First-principles data

Compound  Space group  Case  Theory  Remark  Result
borophosphosilicate glass (BPSG) with 3 B and 2 P atoms per 14 Si atoms (Si28B6P4O75 cell)  -  one H2 molecule  transition-state theory on r²SCAN on r²SCAN+rVV10 geometries  not checked against measurements; the glass is a bond-switching model; uncertain by an order of magnitude or more; a real film may be far more permeable; in some cells one of the path's saddles is unconfirmed, so the barrier may be too low  log10 permeability in mol/(m s Pa) at 25 °C (dilute-gas limit, median of 5 cells) -19.7; log10 permeability in mol/(m s Pa) at 200 °C (dilute-gas limit, median of 5 cells) -17.1; log10 permeability in mol/(m s Pa) at 400 °C (dilute-gas limit, median of 5 cells) -15.7; log10 permeability in mol/(m s Pa) at 900 °C (dilute-gas limit, median of 5 cells) -14.3
missing O atom with H added, near the boundary of amorphous SiO2 on amorphous InGaZnO4 (model 2)  -  in the amorphous InGaZnO4, 6.4 Å away from interface 2  HISS  one site in one model; includes a wider rearrangement of the stack; a lower structure may be missing; the passivant doesn't stay bonded at the defect; not checked against measurements  energy of reaction for passivation, atoms referenced to H2 molecules, Fermi energy at midgap of a-InGaZnO4 (negative = exothermic) -1.95 eV
CH3CH2CH2CH2* → CH3CH2CH2CH* + H* on Al/Rh-terminated RhAl(110)  -  -  rev-vdW-DF2  this method missed its lab check  energy barrier for the surface reaction from the adsorbed initial state 0.68 eV
wurtzite AlN  P63mc  vacancy on N's site, charge +1  HSE  a lower structure may have been missed; this charge state may not be the stable one  aluminum–vacancy separation for the 3 closest aluminum atoms 1.94 Å; vacancy–Al distance (4th nearest Al atom) 1.99 Å
M-phase (P21/c) HfO2 (011) film with 8 layers of metal ions and vacuum on both sides  -  1 O replaced by 2 F apiece on each surface per 37 Å² cell  one-shot HSE06 on r²SCAN+rVV10 orbitals and geometries  this method missed its lab check; the k-mesh can miss a band edge  bulk-referenced ionization potential (average of the two surfaces) 9.04 eV
(001)-cut slab of θ-Al2O3 (C2/m) with 7 cationic layers and vacuum on both sides  -  indexed with a = 11.8 Å, b = 2.9 Å, c = 5.6 Å, no adsorbates  one-shot HSE06 on r²SCAN+rVV10 orbitals and geometries  this method missed its lab check; the k-mesh can miss a band edge  ionization energy from the bulk VBM at the surface with the higher vacuum level 11.03 eV; ionization energy from the bulk VBM at the surface with the lower vacuum level 9.26 eV
single Cl atom on a pristine freestanding 1H-WS2 monolayer  -  -  transition-state theory on HSE06-D3(BJ) on r²SCAN+rVV10 geometries  not checked against measurements; the atom probably desorbs more easily than it passes; rough, by a factor of ten or more; no tunnelling  log10 k (k in s⁻¹) for crossing the sheet's penetration barrier at 25 °C, starting from the landing site -131.3; log10 k (k in s⁻¹) for crossing the sheet's penetration barrier at 400 °C, starting from the landing site -52.2
the gas-phase reaction Ti(iBu)4 → Ti(iBu)3 + iBu  -  -  PBE0-D3(BJ)  -  BDE_298 243.6 kJ mol⁻¹; reaction entropy at a temperature of 298 K and a pressure of 1 bar 211 J/(mol K)
SiCl2N(C(CH3)(NCH(CH3)2))(CH(CH3)2) adsorbed on Si-terminated CoSi2(111)  -  -  rev-vdW-DF2  -  r_max(Si–Cl), adsorbate-internal bonds 2.13 Å
amorphous InGaZnO4 (a-InGaZnO4)  -  Zn atom (bonded to 4 O; 2.51 Å from the defect) at interstitial H (charge -1; as a hydroxyl; nearest metals Zn at 2.4 Å, Zn at 2.5 Å, In at 2.6 Å, Zn at 3.0 Å and Ga at 3.4 Å)  HSE06 on r²SCAN geometries  such values missed their lab check; a learned potential made the glass; metals trap two of the electrons, and in HSE06 such forms are almost never as stable as charge +1  ⁶⁷Zn NMR quadrupolar coupling parameter C_Q 31.8 MHz
an isolated pair of neutral Cl and Pt atoms  -  lowest electronic state found, relative to the separate atoms  scalar-relativistic r²SCAN  not checked against measurements; lacks spin-orbit coupling, which matters here  E_int at R = 1.6 Å 3.471 eV; E_int at R = 1.8 Å -1.771 eV; E_int at R = 2 Å -3.401 eV
gas-phase ion-pair formation e⁻ + Se(SiMe3)F → Se(SiMe3)⁺ + F⁻ + e⁻  -  -  PBE0-D3(BJ)//ωB97X-D3(BJ)  not checked against measurements  minimum energy thermochemically required for the reaction at 0 K 8.39 eV